{"formula": "ruthenium monosilicide", "sg": "Pm-3m, cubic", "case": "Ga diffusing by the vacancy mechanism, substitutional on the Si site, paired with V_Si", "xc": "PBEsol on r²SCAN geometries", "remark": "not checked against measurements; activation energies built on it missed their lab check", "migration energy for three-dimensional diffusion [eV]": 1.86, "highest transition-state energy among the impurity hops, referenced to the ground-state impurity–vacancy complex [eV]": 1.85}